DFT results

[DFT-PBE] CsRbSnCl6 (F-43m): volumetric mass density = 3.085 g/cm3, mean nearest-neighbor separation = 2.759 Å, unit-cell edge length a = 10.58 Å, average distance from the Cl site to its first coordination shell = 2.477 Å
[DFT-PBEsol] SrHfO3 (Amm2), at 10 GPa: volumetric mass density = 7.881 g/cm3, mean nearest-neighbor separation = 2.189 Å, d_min(Hf–any atom) = 2.022 Å; vs lab value: SrHfO3 (orthorhombic perovskite, Pnma) at ambient pressure: density = 7.6 g/cm³
[DFT-PBEsol] Pb2TiReO6 (Fm-3m): volumetric mass density = 10.05 g/cm3, mean nearest-neighbor separation = 2.136 Å, unit-cell edge length a = 7.894 Å, average Pb-site bond length (12 nearest neighbors) = 2.791 Å
[DFT-PBEsol] GaAl2P2Sb (Imm2): volumetric mass density = 3.706 g/cm3, mean nearest-neighbor separation = 2.430 Å, unit-cell edge length a = 4.025 Å, lattice parameter b = 4.029 Å, cell parameter along the c axis = 16.99 Å, average Sb-site bond length (4 nearest neighbors) = 2.594 Å
[DFT-PBE] LaFe3Sn2 (P6/mmm): volumetric mass density = 7.718 g/cm3, mean nearest-neighbor separation = 2.771 Å, unit-cell edge length a = 5.647 Å, cell parameter along the c axis = 4.237 Å, average Fe-site bond length (8 nearest neighbors) = 2.748 Å
[DFT-PBEsol] SiZrO4 (R-3m): volumetric mass density = 5.438 g/cm3, mean nearest-neighbor separation = 1.948 Å, unit-cell edge length a = 3.535 Å, cell parameter along the c axis = 15.52 Å, average Si-site bond length (8 nearest neighbors) = 2.017 Å; vs lab value: SiZrO4 (phase not stated): density = 4.69 g/cm³
[DFT-PBEsol] Pb2SeTe (Imma): volumetric mass density = 8.396 g/cm3, mean nearest-neighbor separation = 3.096 Å, unit-cell edge length a = 8.862 Å, lattice parameter b = 12.52 Å, cell parameter along the c axis = 8.853 Å
[DFT-PBE] Mg5CuO6 (C2/m): volumetric mass density = 4.036 g/cm3, mean nearest-neighbor separation = 2.067 Å, unit-cell edge length a = 15.49 Å, lattice parameter b = 3.035 Å, cell parameter along the c axis = 5.167 Å, β (conventional cell) = 107.8 degrees
[DFT-r2SCAN] alpha-calcium fluoride, +0.75% axial strain in the [110] direction: volumetric mass density = 3.192 g/cm3, mean nearest-neighbor separation = 2.357 Å, shortest Ca nearest-neighbour distance = 2.357 Å, distance from calcium to the furthest atom in its first coordination sphere = 2.369 Å, average strain perpendicular to the loading direction = -0.227 %; vs lab value: unstrained CaF2 (CaF2 type, Fm-3m): density = 3.18 g/cm³
[rev-vdW-DF2] PbMgSSe (P-6m2): volumetric mass density = 4.353 g/cm3, mean nearest-neighbor separation = 2.586 Å, unit-cell edge length a = 4.725 Å, average Mg-site bond length (4 nearest neighbors) = 2.670 Å
[DFT-PBEsol] RuTiO4 (Cmmm): volumetric mass density = 5.641 g/cm3, mean nearest-neighbor separation = 1.954 Å, unit-cell edge length a = 6.475 Å, lattice parameter b = 6.583 Å, cell parameter along the c axis = 2.941 Å, average Ru-site bond length (6 nearest neighbors) = 1.969 Å
[DFT-PBE] GeSn3S7Te (R3m): volumetric mass density = 4.351 g/cm3, mean nearest-neighbor separation = 2.547 Å, unit-cell edge length a = 7.686 Å, cell parameter along the c axis = 17.47 Å, average Ge-site bond length (6 nearest neighbors) = 2.465 Å
[DFT-PBE] Sn3CO8 (P3m1): volumetric mass density = 2.956 g/cm3, mean nearest-neighbor separation = 1.689 Å, unit-cell edge length a = 5.838 Å, cell parameter along the c axis = 9.442 Å, average C-site bond length (4 nearest neighbors) = 1.416 Å
[r2SCAN+rVV10] SnGeO2 (P4mm): volumetric mass density = 6.047 g/cm3, mean nearest-neighbor separation = 2.110 Å
[DFT-PBEsol] Mo4Ag (I4/mmm): volumetric mass density = 10.37 g/cm3, mean nearest-neighbor separation = 2.673 Å, unit-cell edge length a = 3.164 Å, cell parameter along the c axis = 15.74 Å, average Mo-site bond length (14 nearest neighbors) = 2.906 Å
[DFT-PBE] zinc tin arsenide (P-4m2): volumetric mass density = 5.284 g/cm3, mean nearest-neighbor separation = 2.533 Å, unit-cell edge length a = 4.219 Å, cell parameter along the c axis = 5.895 Å, average As-site bond length (4 nearest neighbors) = 2.577 Å; vs lab value: ZnSnAs2 (I-42d): density = 5.53 g/cm³ (298 K, pycnometry)
[DFT-r2SCAN] SiGe (P63/mmc): volumetric mass density = 4.701 g/cm3, mean nearest-neighbor separation = 2.612 Å, unit-cell edge length a = 3.765 Å, cell parameter along the c axis = 5.795 Å, d_min(Si–any atom) = 2.612 Å
[DFT-PBEsol] tin disulfide (P42/mnm): volumetric mass density = 4.353 g/cm3, mean nearest-neighbor separation = 2.514 Å, unit-cell edge length a = 6.077 Å, cell parameter along the c axis = 3.777 Å, average S-site bond length (3 nearest neighbors) = 2.555 Å; vs lab value: SnS2 (berndtite, P-3m1): density = 4.5 g/cm³ (synthetic)
[DFT-PBE] vanadium dioxide (Fm-3m): volumetric mass density = 5.096 g/cm3, mean nearest-neighbor separation = 2.063 Å, unit-cell edge length a = 4.764 Å, average V-site bond length (8 nearest neighbors) = 2.063 Å; vs lab value: VO2 (P21/c): density = 4.65 g/cm³
[DFT-PBE] CuAl2B6 (R-3m): volumetric mass density = 3.932 g/cm3, mean nearest-neighbor separation = 1.952 Å, unit-cell edge length a = 5.223 Å, cell parameter along the c axis = 9.781 Å, average Cu-site bond length (12 nearest neighbors) = 2.385 Å
[DFT-PBEsol] Pb6CdSe7 (R-3m): volumetric mass density = 8.248 g/cm3, mean nearest-neighbor separation = 3.002 Å, unit-cell edge length a = 4.269 Å, cell parameter along the c axis = 73.03 Å, average Cd-site bond length (6 nearest neighbors) = 2.866 Å
[DFT-PBEsol] Cd5HgS3Se3 (P3m1): volumetric mass density = 5.726 g/cm3, mean nearest-neighbor separation = 2.568 Å, unit-cell edge length a = 4.213 Å, cell parameter along the c axis = 20.67 Å, average Hg-site bond length (4 nearest neighbors) = 2.605 Å
[DFT-PBE] 4H diamond (C) (P63/mmc): volumetric mass density = 3.498 g/cm3, mean nearest-neighbor separation = 1.544 Å, unit-cell edge length a = 2.518 Å, cell parameter along the c axis = 8.305 Å, average C-site bond length (4 nearest neighbors) = 1.547 Å; vs lab value: C (phase not stated): density = 3.5 g/cm³ (293 K, higher of two allotrope values)
[rev-vdW-DF2] InAl3B2N6 (P3m1): volumetric mass density = 4.249 g/cm3, mean nearest-neighbor separation = 1.748 Å, unit-cell edge length a = 3.014 Å, cell parameter along the c axis = 14.97 Å, average In-site bond length (3 nearest neighbors) = 2.045 Å